Formula; Symmetry; System; Method; Remark; Surface energy [J/m²]
LaScAl2(110) slab; P4/mmm; 12.5 Å slab; r2SCAN; -; 1.10
Pd5CuGa6(010) slab; Cmmm; 6.5 Å slab; HSE06; doubtful: it includes the strain energy of another functional's geometry; 0.89
Hf4TaN4(101) slab; I4/m; 11.4 Å slab; MACE-MPA-0 (machine-learned potential); -; 2.02
TaNbW6; Imm2; (010) surface, 9.0 Å film; HSE06; doubtful: it includes the strain energy of another functional's geometry; 3.48
NaAg2Cl3; I4/mmm; (100) surface, 7.8 Å film; PBEsol; -; 0.32
CoPS(010) slab; P21/c; 13.4 Å slab; LDA; doubtful: it includes the strain energy of another functional's geometry; 1.83
HfCu2(10-11) slab; P6/mmm; 6.7 Å slab; HSEsol; doubtful: it includes the strain energy of another functional's geometry; 1.87
VAu(010) slab; P21/m; 4.1 Å slab; HSEsol+SOC; doubtful: it includes the strain energy of another functional's geometry; 1.74
Sc3Rh4Cu; R-3m; (10-10) surface, 6.4 Å film; HSE12; doubtful: it includes the strain energy of another functional's geometry; 2.03
TiNiSb; F-43m; (110) surface, 6.2 Å film; MACE-MPA-0 (machine-learned potential); -; 1.30
Sc2MnFeCGe2(010) slab; Cm; 9.2 Å slab; PET-OMat-S (machine-learned potential); -; 1.85
Na2InGaSe4(100) slab; I-4; 13.4 Å slab; r2SCAN; -; 0.45
Sc3TaNb2C6(010) slab; C2/m; 14.3 Å slab; vdW-DF2; doubtful: it includes the strain energy of another functional's geometry; 2.67
Ba2PbF6; Immm; (100) surface, 4.3 Å film; r2SCAN; -; 0.39
V4SnC2Se(11-20) slab; P-6m2; 4.6 Å slab; HSE06; doubtful: it includes the strain energy of another functional's geometry; 1.75
Cd6S2Se3Te(10-10) slab; P31m; 12.9 Å slab; TM; doubtful: it includes the strain energy of another functional's geometry; 0.36
Cr3C; Pnma; (001) surface, 6.7 Å film; HSE06; doubtful: it includes the strain energy of another functional's geometry; 2.94
Pb3CdSeTe3(010) slab; Cm; 8.8 Å slab; HSE06; -; 0.24
HfGe2(110) slab; Cmcm; 3.7 Å slab; HSE06; doubtful: it includes the strain energy of another functional's geometry; 1.66
Sc3Cu2Al(101) slab; P4/mmm; 12.3 Å slab; PBEsol; -; 1.74
CdSnO3(11-20) slab; R3c; 5.5 Å slab; GAM; doubtful: it includes the strain energy of another functional's geometry; 0.74
InGaNAs(11-20) slab; R3m; 9.3 Å slab; r2SCAN; -; 0.21
Y5CuTe4; I4/m; (110) surface, 20.1 Å film; PET-OMat-S (machine-learned potential); -; 0.50
TaMo; P4/nmm; (100) surface, 4.8 Å film; HSE12s; doubtful: it includes the strain energy of another functional's geometry; 3.55